- clean Si(001)-2×1, band of the antisymmetric deformation of GeH3 bonded to Ge (2 modes per cell) at the reacting site after the step GeH4(g) → GeH3* + H* (at neighbouring atoms of two dimers in one row (bare Ge and bare Ge)), 2.4 nm² cell: r2SCAN+rVV10 (remark: the product may have lower forms) harmonic freq. (intensity-weighted avg.) 874 cm-1, harmonic wavenumber ν̃ of the deuterated analogue (D instead of H) 621 cm-1
- wurtzite AlN in P63mc, Hf on Al's site next to interstitial N, charge -2, Cs symmetry, local vibrational mode: the highest of 3: HSE06 at r2SCAN's lattice harmonic vibrational frequency (72-site supercell, single k-point) 1073 cm-1
- 4H-silicon carbide in P6_3mc, no. 186, defect pair of an oxygen-for-carbon substitution and an interstitial oxygen atom, 4H polytype, charge +2, Cs symmetry, local vibrational mode: the 2nd highest of 2, in a phonon gap: PBEsol at r2SCAN's lattice (remark: its lab check passed, but had no case like this) harmonic wavenumber 637 cm-1
- amorphous SiO2 with 2.1 OSiMe3/nm² and 2.1 OH/nm², band of the antisymmetric deformation of CH3 bonded to Si (18 modes per cell), in-plane cell area of 1.5 nm²: rev-vdW-DF2 (remark: such values missed their lab check in r2SCAN+rVV10; one small patch, and a learned potential made the glass) harmonic freq. (intensity-weighted avg.) 1408 cm-1
- monoclinic IGZO in P2/m, no. 10, defect pair of a missing zinc atom and an interstitial hydrogen atom, Ga and Zn ordered in rows, charge -1, Cs symmetry, local vibrational mode: the 2nd highest of 3, a bend or wag of H across its bond to O: RPBE at r2SCAN's lattice harmonic wavenumber 781 cm-1
- hydroxylated monoclinic HfO2(-111), with 2.3 terminal OH and 2.3 bridging OH per nm², band of the O-H stretch of hydrogen-bonded OH bonded to two Hf (one mode per cell) at the reacting site before the step OH* + CF3COOH → O2CCF3* + H2O, 1.3 nm² cell: rev-vdW-DF2 (remark: such values missed their lab check in r2SCAN+rVV10) harmonic wavenumber 2949 cm-1
- OH/H-terminated Ge(100)-(2×1) (one of each per dimer, all OH on the same side of the dimer row), loss peak (mostly the O-H stretch of OH bonded to Ge) in the infrared difference spectrum (after less before, reacting groups only, field normal to the surface, 20 cm-1 line width) of the step O-H* + HfCl4 → O-HfCl3* + HCl, in-plane cell area of 1.3 nm²: r2SCAN+rVV10 (remark: the product may have lower forms) harmonic wavenumber 3755 cm-1
- gaseous Si(O)HBr⁻, doublet, anion of: bromohydridooxosilicon: ωB97X-D3(BJ) mode 1 harmonic frequency (6 modes sorted low to high) 195 cm-1, mode 2 harmonic frequency (6 modes sorted low to high) 333 cm-1, mode 3 harmonic frequency (6 modes sorted low to high) 651 cm-1, mode 4 harmonic frequency (6 modes sorted low to high) 757 cm-1, mode 5 harmonic frequency (6 modes sorted low to high) 1118 cm-1, mode 6 harmonic frequency (6 modes sorted low to high) 1971 cm-1